formula & space group & functional & mean Bader charge (Ba) [e] & mean Bader charge (Se) [e] & mean Bader charge (S) [e] \\
\hline
Ba$_{2}$SeS$_{6}$ & P$\bar{1}$ & r²SCAN+rVV10 & 1.50 & -0.46 & -0.42 \\